Computed values

- reaction MoO2(acac)2* + O* → MoO2(CH3C(O)CC(CH3)O)(acac)* + OH* on Mo(110) precovered with 4.6 O per nm², 1.75 nm² cell, acac: acetylacetonate: harmonic transition-state theory on RPBE//rev-vdW-DF2 (remark: may be too fast, as any rise to the separated fragments isn't counted) log₁₀(k_1/s⁻¹), forward step, per site with θ = 1 for each adsorbed reactant, T = 200 °C -0.1, log₁₀(k_1/s⁻¹), forward step, per site with θ = 1 for each adsorbed reactant, T = 300 °C 2.3, log₁₀(k_1/s⁻¹), forward step, per site with θ = 1 for each adsorbed reactant, T = 400 °C 3.9
- Mn in place of Al at the Σ11 (113)[1-10] symmetric tilt boundary of an L1_2 Al3Sc bicrystal, substituting on the most open Al site, one solute atom per 1.11 nm²: r2SCAN meta-GGA (remark: not checked against measurements) energy of the segregated solute minus that of the solute on a substitutional site in bulk Al3Sc -0.08 eV